Computed values

| compound | space group | theory | result | experimental value |
|---|---|---|---|---|
| tetragonal Sc₂RuAl | P4/mmm | PBE | formation energy per atom -0.6 eV atom⁻¹ | - |
| orthorhombic K₂Fe₂O(AsO₄)₂ | Pnma | r2SCAN+U | formation energy per atom -1.8 eV atom⁻¹ | - |
| trigonal Zr₂Ti₆Ta | P3m1 | r2SCAN | formation energy per atom 0.1 eV atom⁻¹ | - |
| triclinic Cu₂PdCl₄ | P1̄ | HSEsol | calculated direct band gap 1.81 eV; density 4.34 g cm⁻³; ΔE vs. competing phases 44 meV/atom | - |
| CdCl2-type cobalt dichloride | R3̄m | r2SCAN+rVV10 fit to orders, mean field | mean-field Néel temperature T_N from energy mapping 64 K | - |
| full-Heusler Co₂ZrSn | - | r2SCAN | density 8.87 g cm⁻³; ΔE vs. competing phases -40 meV/atom; cohesive energy 5.00 eV atom⁻¹; density of states at the Fermi level 0.19 per eV per atom | density 8.99 g/cm³ (AlCu2Mn type, X-ray density) |
| orthorhombic Pd₅Ga₃ | Pbam | PBE | B_0 146 GPa | - |
| hexagonal FGaT | P6₃/mmc | r2SCAN+rVV10 | density 6.90 g cm⁻³; ΔE vs. competing phases 78 meV/atom; cohesive energy 3.90 eV atom⁻¹; density of states at the Fermi level 0.59 per eV per atom | - |